compound & space group & method & E$_{form}$ [eV/atom] \\
\hline
PtGe$_7$SeTe$_7$ & Cm, No. 8 & PET-OMat-S (machine-learned potential) & -0.10 \\